Within r2SCAN, CoPd5HfGe4 (Amm2) (remark: doubtful: the cell and its end members may not have kept one structure) is found to have an excess enthalpy over a mechanical mixture of P-6m2 Co6HfGe4 and P-6m2 Pd6HfGe4 of 13.69 meV atom⁻¹.